Computed values

Calculations on an In atom (bonded to 6 O; 2.78 Å from the defect) at interstitial H (charge +1; as a hydroxyl; nearest metals In at 2.6 Å, Ga at 2.6 Å, In at 2.8 Å, In at 3.1 Å and In at 3.1 Å) in amorphous indium gallium zinc oxide with an atomic ratio of In:Ga:Zn = 3:2:1 with r²SCAN (remark: not checked against measurements; a learned potential made the glass; includes a lasting rearrangement of the glass; without the cell's charged background, about 0.2 eV higher per unit of positive charge; with the core hole its sign may differ) yield an initial-state chemical shift of the In 1s binding energy from its mean in the defect-free film of -0.05 eV and an initial-state In 1s core-level binding energy shift relative to the same atom in the defect-free structure of -0.20 eV. Calculations on the Si–Nb complex (Si_Hf–Nb_Hf) in baddeleyite-type hafnium dioxide (charge +1, C1 symmetry, atom: the defect's Si, with 4 O as neighbours) with r²SCAN yield a highest local vibrational mode (LVM) frequency with only this atom allowed to move of 630 1/cm, a middle principal Einstein frequency of the atom with the rest of the lattice held fixed of 601 1/cm and a ν̃_E (softest axis, all other atoms fixed) of 505 1/cm. Calculations on a Ga atom (bonded to 4 O at 1.84 to 1.89 Å) (the lower in coupling of 2 such) in In-Ga-O in the amorphous phase (In:Ga at. ratio 1:5) (defect-free quenched configuration #1) with r2SCAN with semicore states (remark: such values missed their lab check; a learned potential made the glass) yield a ⁷¹Ga quadrupolar coupling constant C_Q of -3.9 MHz. Calculations on the reaction O-H* + MoO2Cl2 → O-MoO2Cl* + HCl at a full inhibitor layer of pyridine (bound by pyridine → pyridine*; 0.9 per nm²) on amorphous Al2O3 with 7.2 OH per nm² (1.11 nm² cell) with r2SCAN+rVV10 (remark: one patch of a glass that a learned potential made; the slab has a lower form) yield a reacting H-Cl distance at the transition state of 1.49 Å, a reacting Mo-O distance at the transition state of 1.90 Å, a reacting O-H distance at the transition state of 1.27 Å and a reacting Mo-Cl distance at the transition state of 3.04 Å. Calculations on the reactant complex of the gas-phase abstraction Ir(EtCp)(chd) + OH → Ir(cyclo[C(CHCH3)CHCHCHCH])(chd) + H2O (doublet; chd: 1,3-cyclohexadiene) with ωB97M-V//ωB97X-D3(BJ) (remark: not checked against measurements) yield a ΔH(298 K) relative to separated reactants of -61.8 kJ/mol. With PBE0-D3(BJ), we obtain for gaseous Sb(SiH3)3 a R(Sb-Si), central atom-ligand of 2.566 Å, an intrinsic atomic orbital charge on the central Sb of -0.03 e and a Bader charge of the central Sb atom of -0.22 e. Calculations on the gas-phase dissociation MoO2Cl2(SMe2) → MoO2Cl2 + Me2S with PBE0-D3(BJ)//ωB97X-D3(BJ) (remark: not checked against measurements) yield a D_0 of 0.62 eV. Calculations on MoO(CH2CHCH2)* → MoO* + CH2CHCH2* on Mo(110) with RPBE//rev-vdW-DF2 (remark: no saddle, as the path falls straight to the products) yield an energy of the highest point on the proposed path relative to the adsorbed reactant of 1.29 eV.